Calculations on LaTeO (I4/mmm) with PET-OMAD-S+D3(BJ) (machine-learned potential) yield a mean atomic volume of 23.8 A^3/atom.

Calculations on Sc$_{3}$CoN (Pm-3m) with HSE yield a second-order elastic constant C$_{44}$ of 75.89 GPa, a largest local spin magnetic moment μ$_{spin}$ of 1.989 Bohr magnetons, an isotropic Poisson ratio (VRH) of 0.254, an isotropic aggregate V$_{P}$ of 7.014 km s⁻¹, a transverse acoustic velocity v$_{T}$ in polycrystalline form of 4.028 km s⁻¹ and a θ$_{D}$ from elastic constants of 519.1 K.